DFT results

Q: What does PBEsol ΔSCF on r2SCAN+rVV10 geometries give for an F atom (bonded to Hf of the surface) of reacted HF (split into F (on Hf) and H (on O)) on (001)-oriented monoclinic HfO2 after surface hydroxylation (7.6 × 10¹⁴ OH/cm² in bridging sites) (coverage 0.95 × 10¹⁴ cm⁻²) (remark: its lab check passed, but had no case like this; other products may be lower)?
A: The core-level F 1s binding energy (from the vacuum level of the adsorbate-free surface, calibrated to one measured line) is 689.05 eV.

Q: What does r2SCAN ΔSCF on r2SCAN+rVV10 geometries give for an F atom (in C4F3; bonded to C; F-C 1.34 Å; one of 2 alike) of reacted hexafluorobutadiene (split into 3 × F (on Al) and C4F3 (on Al and N)) on bare AlN(10-10) surface (coverage 1.08 × 10¹⁴ cm⁻²) (remark: its lab check passed, but had no case like this; other products may be lower)?
A: The core-level F 1s binding energy (from the vacuum level of the adsorbate-free surface, calibrated to one measured line) is 691.00 eV.